Computed values

amorphous InGaZnO4 of low density (4.75 g/cm³), In atom (bonded to 4 O and 1 H; to 5 O without the defect; 1.97 Å from the defect) at an O vacancy holding one H (charge +1; as H on metal; the missing O was bonded to 3 In; nearest metals In at 2.2 Å, In at 2.2 Å, In at 3.0 Å, Zn at 3.2 Å and In at 3.7 Å) | LAK on r2SCAN geometries (remark: such values missed their lab check, which had only other elements; a learned potential made the glass) | ¹¹⁵In NMR quadrupolar coupling parameter C_Q: 221 MHz
interstitial H at the coincidence interface of B20 CoSi(001) with Ta-terminated WC-type TaN(0001), interfacial solute density of one atom per 1.54 nm², 8:21 surface cells in coincidence at 0°, TaN side strained by -0.5% and -1.5% | RPBE (remark: the same calculation in r2SCAN missed its lab check; an idealized interface, with no sites tried inside the TaN; the interface was relaxed in a higher electronic state; the host has moments that may be an artifact; the conductor would break within itself first) | Rice-Wang ΔW_sep per solute, solute retained on the cleaved TaN surface (< 0 embrittling): -1.31 eV
reaction of CuCl with SiHCl₃ to form Cu(SiCl₃) and HCl in the gas phase | CCSD(T)//ωB97X-D3(BJ) (remark: not checked against measurements) | enthalpy change of the reaction at 298 K: 53.1 kJ mol⁻¹
hydroxylated α-Al2O3(0001), with 15.3 bridging OH per nm², Hf atom (bonded to 4 Cl, and to 3 O of the surface) of intact adsorbed HfCl4, coverage 0.73 per nm² | r2SCAN ΔSCF on r2SCAN+rVV10 geometries (remark: not checked against measurements; less sure for a transition metal in a compound) | ΔBE(Hf 4f7/2) vs. gas-phase HfCl₄ (reference Hf bonded to 4 Cl): -2.92 eV | Hf 4f7/2 binding-energy shift excluding final-state relaxation, relative to Hf coordinated to 4 Cl in gaseous HfCl₄: -1.87 eV | electronic relaxation part of the hafnium 4f7/2 XPS shift, referenced to Hf attached to 4 Cl in HfCl₄ vapour: -1.05 eV
one iodine atom incorporated on the aluminum sublattice of RhAl at 2.2 Å below the Al/Rh-terminated (110) face | rev-vdW-DF2 | I height above the topmost atoms of the clean surface: -1.95 Å | distance of I from the ideal lattice position: 0.24 Å | I–Rh NN distance: 2.50 Å | q_Bader(I): 0.24 e | greatest distance moved by a host atom: 0.34 Å
gas-phase reaction Mn(MeCp)(CO)3 + NH3 → Mn(NH2)(CO)3 + MeCpH | transition-state theory on PBE0-D3(BJ) (remark: not checked against measurements; the saddle lies below the separated products; the barrier from the reactants' complex may be much higher) | log10(k′/s⁻¹), with k′ the pseudo-first-order rate constant at 100 Pa co-reactant and 200 °C: -21.5 | log10(k′/s⁻¹), with k′ the pseudo-first-order rate constant at 100 Pa co-reactant and 300 °C: -17.3 | log10(k′/s⁻¹), with k′ the pseudo-first-order rate constant at 100 Pa co-reactant and 400 °C: -14.3
oxygen vacancy in amorphous In–Ga–Zn–O (In:Ga:Zn = 1:2:1), model 8 (171 atoms/cell) | r2SCAN meta-GGA (remark: a learned potential made the glass; not checked against measurements) | average energy across every O site after local relaxation only, relative to the most stable form found, +2 charge state: 1.55 eV | σ(E) across all O sites, charge state +2, local relaxation only: 0.82 eV
elementary step CCCC* → 2C2* on the Ir(211) surface | r2SCAN+rVV10//rev-vdW-DF2 (remark: the same calculation in rev-vdW-DF2 missed its lab check) | activation energy from the adsorbed reactant: 0.72 eV
overlayer of NH₂ on the N-terminated (101̄1) surface of ε-TaN, lateral cell area: 1.12 nm² | rev-vdW-DF2 (remark: not checked against measurements; at best metastable in rev-vdW-DF2; a forced packing, past saturation) | adlayer formation energy per adsorbate at 14.3/nm², with gaseous NH₃ and H₂ as reference states: -0.31 eV
polar orthorhombic (Pca21) ZrO2 with Al on 6.25% of the cation sites and Ta on 6.25% of the cation sites, stress-free, one quasi-random Zr28Al2Ta2O64 cell, single domain, axis 1 the long one and 3 along the polarization as counted from fluorite | DFT (PBEsol) (remark: not checked against measurements) | stiffness matrix element C11: 317 GPa | stiffness matrix element C22: 366 GPa | stiffness matrix element C33: 366 GPa | stiffness matrix element C23: 125 GPa | stiffness matrix element C13: 95 GPa | stiffness matrix element C12: 123 GPa
interstitial H in non-crystalline Ga-Zn oxide of metal ratio Ga:Zn = 1:5, site-averaged | HSE06 (relaxed in HSE06) (remark: a learned potential made the glass; not checked against measurements; leaves out levels buried in the valence band, so may be too shallow; some of its traps are shallow in r2SCAN, and may ionise in a larger cell) | filled Kohn-Sham defect level relative to the conduction band minimum (charge -1, as a hydroxyl beside two trapped electrons): -1.06 eV
Pt in Fm-3m, In on Pt's site at the top of the slip by 1/6[11-2] on (111) | PBEsol on r2SCAN geometries (remark: not checked against measurements) | segregation energy at the site closest to the fault plane (negative = bound): -0.129 eV
cubic STO, Ge dopant on a Sr site | HSE06 hybrid DFT (remark: the host's gap is unsure) | (0/2+) charge transition level above the VBM: 2.13 eV | (0/2+) charge transition level below the CBM: 1.20 eV
amorphous InGaZnO_x (In/Ga/Zn molar ratio 5/1/6), H atom (neighbours Zn at 1.71 Å (which has 4 O); nearest O at 2.17 and 2.43 Å) with the most spin in its sphere at an O vacancy holding two H (charge +1; as two H on metals; the missing O was bonded to 2 In and 1 Ga; nearest metals Ga at 1.7 Å, In at 2.1 Å, Zn at 3.1 Å, In at 3.3 Å and Zn at 3.3 Å) | r2SCAN meta-GGA (remark: a learned potential made the glass; the structure isn't a minimum in HSE06; this form is never the stable one in HSE06) | site-projected s spin magnetisation (PAW sphere): 0.229 electrons
adsorbate-free wurtzite ZnO(101̄0), ligand transfer O* + TiF4 → O-TiF3* + F*, which hands F to a top Zn atom (originally bonded to 3 O), A = 1.34 nm² per surface cell | r2SCAN+rVV10 | zero-point correction to the adsorption energy before reaction: 0.03 eV
Zn and Hf co-doped wurtzite AlN (4.17% and 4.17% of cation sites, respectively), stress-free, single Al₄₄Zn₂Hf₂N₄₈ special quasirandom structure, collective polarization reversal through the hexagonal-BN-like intermediate | r2SCAN+rVV10 | average anion displacement relative to the cations: 1.171 Å | anion effective charge Z_eff averaged over its displacement: -2.97 e